Computed values

GGA-PBE predicts that In6GaSb7 in No. 160 (+0.8% biaxial strain in the (0001) plane) has an E(ε) − E(0) of 1.096 meV atom⁻¹ and an average of the two in-plane principal stresses (tension taken as positive) of 0.612 GPa.
GGA-PBEsol predicts that Ag4PdNiSn2 in No. 115 (+3% shear strain between [001] and [110]) has an E(ε) − E(0) of 2.701 meV atom⁻¹ and a τ_shear of 1.691 GPa.
MACE-MPA-0 (machine-learned potential) predicts that BaPbTi2O6 in No. 38 (-0.8% uniaxial strain along [001]) has an E(ε) − E(0) of 0.322 meV atom⁻¹ and a uniaxial tensile stress (negative in compression) of -0.975 GPa.
GGA-PBE gives LiPt2Sn in No. 194 (+0.75% biaxial strain in the (0001) plane) an E(ε) − E(0) of 1.349 meV atom⁻¹ and an average of the two in-plane principal stresses (tension taken as positive) of 1.529 GPa.
EAM (force field) gives NiAl in No. 12 (-2% biaxial strain in the (010) plane) an E(ε) − E(0) of 9.546 meV atom⁻¹ and an average of the two in-plane principal stresses (tension taken as positive) of -6.282 GPa.
PET-OMat-S (machine-learned potential) gives GeSi3C3Sn in No. 6 (-2.4% biaxial strain in the (010) plane, other dimensions held) an E(ε) − E(0) of 18.15 meV atom⁻¹ and an average of the two in-plane principal stresses (tension taken as positive) of -9.072 GPa.
PBE+D3(BJ) predicts that TaIrS4 in No. 31 (+1.6% biaxial strain in the (001) plane, other dimensions held) has an E(ε) − E(0) of 6.461 meV atom⁻¹ and an average of the two in-plane principal stresses (tension taken as positive) of 3.480 GPa.
MACE-MPA-0 (machine-learned potential) gives In3GaP2As2 in No. 8 (+1.6% biaxial strain in the (010) plane) an E(ε) − E(0) of 4.746 meV atom⁻¹ and an average of the two in-plane principal stresses (tension taken as positive) of 1.763 GPa.
GGA-PBEsol gives Nb4AsP3 in C2 (+2.25% biaxial strain in the (010) plane, other dimensions held) an E(ε) − E(0) of 22.97 meV atom⁻¹ and an average of the two in-plane principal stresses (tension taken as positive) of 10.08 GPa.
GGA-PBEsol gives ScInNb2O8 in No. 3 (+1.5% shear strain between [001] and [010]) an E(ε) − E(0) of 0.554 meV atom⁻¹ and a τ_shear of 0.927 GPa.
LCBOP (force field) gives a freestanding sheet of C (+2.4% biaxial strain in its plane) an E(ε) − E(0) of 34.63 meV atom⁻¹ and a mean normal membrane stress (tension positive) of 8.216 N/m.
PET-OMat-S (machine-learned potential) gives B1 InN (+1.5% shear strain between [110] and [001]) an E(ε) − E(0) of 1.124 meV atom⁻¹ and a τ_shear of 1.792 GPa.
MACE-MPA-0 (machine-learned potential) gives PrYAl4 in No. 216 (-2% biaxial strain in the (001) plane) an E(ε) − E(0) of 8.320 meV atom⁻¹ and an average of the two in-plane principal stresses (tension taken as positive) of -3.300 GPa.
PET-OMat-S (machine-learned potential) gives collapsed tetragonal CaFe2As2 (-1.6% biaxial strain in the (110) plane) an E(ε) − E(0) of 4.436 meV atom⁻¹ and an average of the two in-plane principal stresses (tension taken as positive) of -2.801 GPa.
MACE-MPA-0 (machine-learned potential) gives RbCuAlN2 in No. 115 (+0.5% biaxial strain in the (001) plane) an E(ε) − E(0) of 0.282 meV atom⁻¹ and an average of the two in-plane principal stresses (tension taken as positive) of 0.533 GPa.
GGA-PBE predicts that InAlN2 in No. 156 (+2% uniaxial strain along [0001]) has an E(ε) − E(0) of 4.454 meV atom⁻¹ and a uniaxial tensile stress (negative in compression) of 5.539 GPa.